Simulation summary

At the GGA-PBE level, MnNiAl (P63/mmc) (-1% uniaxial strain along [1-100]) shows a ⟨ε⊥⟩ of 0.269 %.